DFT results

## indium nitride (P42/mnm, tetragonal), -1% equibiaxial strain in (001)
hybrid DFT (HSE06) results
lattice parameter a: 5.993 angstrom
c-axis lattice parameter: 3.567 angstrom
density ρ: 6.679 g/cm^3
average distance from each atom to its closest neighbor: 2.122 angstrom
d_min(In–first shell): 2.122 angstrom
d_max from In to its first coordination shell: 2.183 angstrom
expt.: unstrained InN (wurtzite, P63mc): density = 6.88 g/cm³ (300 K)